Simulation summary

formula & space group & case & theory & remark & formation energy with Fermi level in mid gap [eV] \\
\hline
Mg4Se3S & Pmn21 & N on S's site, in the growth that favours it most & r2SCAN+rVV10 with HSE06 band edges & - & 1.20 \\
cadmium(II) sulfide & P6$_3$mc, no. 186 & substitutional Ag on the Cd site, 2b site at fractional coordinates 1/3, 2/3, 0.83, optimal growth conditions for forming this defect & r2SCAN+rVV10 with HSE06 band edges & further charges may be stable & 0.70 \\
BaZrO3 & I4/mcm & O vacancy, site 4a at 0 0 0.25, in the growth that favours it most & r2SCAN with HSE06 band edges & further charges may be stable & -1.89 \\
praseodymium oxytelluride & I4/mmm, no. 139 & Pr vacancy defect, in the growth environment that most promotes this defect & r2SCAN with HSE06 band edges & further charges may be stable & 1.48 \\